monoclinic HfO2 (space group P21/c), interstitial Ru, net spin 2 μB at charge +4 and 1 μB at charge +3 | HISS (remark: an unsure charge correction; such values missed their lab check) | classical (Franck-Condon) emission energy for radiative electron capture at charge +4: 4.23 eV | vertical optical ionization energy, electron to the conduction band, initial charge state +3: 6.27 eV